Computed values

With PBEsol+DMFT, we obtain for Pd$_{3}$Co$_{4}$Fe$_{3}$ [P3m1, #156] a largest screened d-shell local moment in the paramagnetic phase of 2.158 Bohr magnetons and a largest instantaneous d-electron local moment of 2.585 Bohr magnetons.
With PBEsol+DMFT, we obtain for PdMn$_{2}$N [C2/m, #12] a largest screened d-shell local moment in the paramagnetic phase of 3.114 Bohr magnetons and a largest instantaneous d-electron local moment of 3.408 Bohr magnetons.